- rhombohedral KCa2NpO6 [R3]: DFT-r2SCAN calculated band gap 1.53 eV